First-principles data

crystal & system & functional & remark & initial-state contribution to the Zn 1s binding energy shift from the average over Zn atoms in the defect-free film [eV] & Zn 1s binding energy shift without final-state effects, relative to the same atom in the absence of the defect [eV] \\
\hline
amorphous InGaZnO4 (cooled at 270 K/ps) & Zn atom (bonded to 4 O; 3.92 Å from the defect) at an O vacancy holding one H (charge +1; as H on metal; the missing O was bonded to 1 In, 1 Ga and 2 Zn; nearest metals Ga at 1.9 Å, Zn at 2.4 Å, Zn at 2.5 Å, In at 2.8 Å and Ga at 3.3 Å) & r2SCAN & not checked against measurements; a learned potential made the glass; without the cell's charged background, about 0.2 eV higher per unit of positive charge; with the core hole its sign may differ & -0.11 & 0.11 \\